formula & symmetry & system & functional & largest screened d-shell local moment in the paramagnetic phase [μB] & largest instantaneous d-electron local moment [μB] \\
\hline
CoCuAl$_4$ & P3m1 & substitutional Ga on the Al site (next to 9 Al and 3 Cu), site fraction 1/16 & PBEsol+DMFT & 0.355 & 1.386 \\
YCuF$_6$ & R-3 & substitutional Zn on the Cu site, site fraction 1/4 & PBEsol+DMFT & 1.768 & 1.821 \\